| crystal | case | method | remark | result |
|---|---|---|---|---|
| Y₂Si₂O₇ (amorphous) | one H2O molecule, single-cell bottleneck, center-to-nearest-atom distance 1.05 Å in the pristine glass, closest approach 1.55 Å between H and O | transition-state theory on r2SCAN+rVV10 | not checked against measurements; a learned potential made the glass; bonds of the glass change; for the intact gas, which may also react with the glass; what the saddle joins is unconfirmed; the barrier is only a lower bound for its path; a lower path may be missing; uncertain by an order of magnitude or more; a real film may be far more permeable | log10 of that cell's dilute-gas permeability in mol/(m s Pa) at 200 °C -30.1; log10 of that cell's dilute-gas permeability in mol/(m s Pa) at 400 °C -26.0; log10 of that cell's dilute-gas permeability in mol/(m s Pa) at 900 °C -21.8 |
| Ga₂O₃ (amorphous) | one Kr atom, at one cell's bottleneck, in a ring of 6 Ga and 6 O atoms, centred 1.16 Å from the nearest atom of the undisturbed glass, closest contact Kr to O 2.64 Å | transition-state theory on r2SCAN+rVV10 | not checked against measurements; a learned potential made the glass; bonds of the glass change; a lower path may be missing; uncertain by an order of magnitude or more; a real film may be far more permeable | log10 of that cell's dilute-gas permeability in mol/(m s Pa) at 25 °C -108.8; log10 of that cell's dilute-gas permeability in mol/(m s Pa) at 200 °C -73.9; log10 of that cell's dilute-gas permeability in mol/(m s Pa) at 400 °C -56.2 |
| Si₃₂C₁₆O₄₈H₃₂ model of organosilicate glass (SiCOH) in which one bridge in four is CH₂ | one HF molecule, at one cell's bottleneck, in a ring of 11 Si, 5 C and 6 O atoms, centred 1.52 Å from the nearest atom of the undisturbed glass, closest contact F to H 2.17 Å | transition-state theory on r2SCAN+rVV10 | not checked against measurements; the glass is a bond-switching model; may hold only below about 10^2 Pa; uncertain by an order of magnitude or more; a real film may be far more permeable | log10 of that cell's dilute-gas permeability in mol/(m s Pa) at 25 °C -11.7 |
| GeS₂ (amorphous) | one Cl2 molecule, single-cell bottleneck, center-to-nearest-atom distance 1.91 Å in the pristine glass, closest approach 3.06 Å between Cl and S | transition-state theory on r2SCAN+rVV10 | not checked against measurements; a learned potential made the glass; for the intact gas, which may also react with the glass; uncertain by an order of magnitude or more; a real film may be far more permeable | log10 of that cell's dilute-gas permeability in mol/(m s Pa) at 200 °C -24.8; log10 of that cell's dilute-gas permeability in mol/(m s Pa) at 400 °C -22.0 |
| amorphous TiSi2O6 | one CO2 molecule, at one cell's bottleneck, in a ring of 7 Si and 7 O atoms, centred 1.74 Å from the nearest atom of the undisturbed glass, closest contact C to O 2.56 Å | transition-state theory on r2SCAN+rVV10 | not checked against measurements; a learned potential made the glass; for the intact gas, which may also react with the glass; uncertain by an order of magnitude or more; a real film may be far more permeable | log10 of that cell's dilute-gas permeability in mol/(m s Pa) at 200 °C -25.4; log10 of that cell's dilute-gas permeability in mol/(m s Pa) at 400 °C -22.6; log10 of that cell's dilute-gas permeability in mol/(m s Pa) at 900 °C -19.6 |
| amorphous MgAl2O4 | one Kr atom, at one cell's bottleneck, in a ring of 5 Al, 1 Mg and 6 O atoms, centred 1.3 Å from the nearest atom of the undisturbed glass, closest contact Kr to O 2.50 Å | transition-state theory on r2SCAN+rVV10 | not checked against measurements; a learned potential made the glass; bonds of the glass change; a lower path may be missing; uncertain by an order of magnitude or more; a real film may be far more permeable | log10 of that cell's dilute-gas permeability in mol/(m s Pa) at 25 °C -110.7; log10 of that cell's dilute-gas permeability in mol/(m s Pa) at 200 °C -75.2; log10 of that cell's dilute-gas permeability in mol/(m s Pa) at 400 °C -57.1 |
| GeSe₂ (amorphous) | one triplet O2 molecule, single-cell bottleneck, center-to-nearest-atom distance 2.06 Å in the pristine glass, closest approach 2.94 Å between O and Se | transition-state theory on r2SCAN+rVV10 | not checked against measurements; a learned potential made the glass; the search can miss sites where the gas takes an electron or reacts; uncertain by an order of magnitude or more; a real film may be far more permeable | log10 of that cell's dilute-gas permeability in mol/(m s Pa) at 25 °C -22.3; log10 of that cell's dilute-gas permeability in mol/(m s Pa) at 200 °C -19.4; log10 of that cell's dilute-gas permeability in mol/(m s Pa) at 400 °C -17.8 |
| amorphous Ta3N5 | one H2 molecule | transition-state theory on r2SCAN on r2SCAN+rVV10 geometries | not checked against measurements; a learned potential made the glass; for the intact gas, which may also react with the glass; may be too low, as a cell with no path isn't counted; uncertain by an order of magnitude or more; a real film may be far more permeable | dilute-gas permeability at 25 °C (log10 of the value in mol/(m s Pa), median of 2 cells) -47.5; dilute-gas permeability at 200 °C (log10 of the value in mol/(m s Pa), median of 2 cells) -35.0; dilute-gas permeability at 400 °C (log10 of the value in mol/(m s Pa), median of 2 cells) -28.7 |